First-principles data

VRh2Pt [Ama2] was studied in PET-OMat-S (machine-learned potential), where its lowest Γ-point phonon frequency excluding acoustic modes (imaginary reported as negative) equals 59.45 cm-1.